crystal, space group, functional, result
monoclinic Tl₃CmBr₆, P2₁/c, r2SCAN+rVV10, Tl 6s orbital occupancy per atom 2.0; centroid of the occupied Tl 6s PDOS (E_VBM = 0) -3.48 eV; Tl 6p orbital occupancy per atom 0.8; number of electrons in occupied 6d states per curium atom 1.8; number of electrons in occupied 5f states per curium atom 7.1; centroid of the occupied Cm 5f PDOS (VBM set to zero) -2.22 eV
triclinic C₁₂H₈ClNO₅S, P-1, r2SCAN+rVV10, C 2p orbital occupancy per atom 2.8; centroid of the occupied C 2p PDOS (E_VBM = 0) -4.62 eV; H 1s orbital occupancy per atom 0.7; centroid of the occupied H 1s PDOS (E_VBM = 0) -5.57 eV; O 2p orbital occupancy per atom 4.5; centroid of the occupied O 2p PDOS (E_VBM = 0) -3.83 eV
tetragonal C2 Cu1 Na1 O10 Ra4, I-42m, r²SCAN, Cu 3d orbital occupancy per atom 9.0; centroid of the occupied Cu 3d PDOS (E_VBM = 0) -2.99 eV; C 2p orbital occupancy per atom 1.4; centroid of the occupied C 2p PDOS (E_VBM = 0) -6.65 eV; O 2p orbital occupancy per atom 5.0; centroid of the occupied O 2p PDOS (E_VBM = 0) -2.87 eV
trigonal Br6 K1 Ta1 Tl1, P-31c, r2SCAN+rVV10, Br 4p orbital occupancy per atom 5.4; centroid of the occupied Br 4p PDOS (E_VBM = 0) -3.78 eV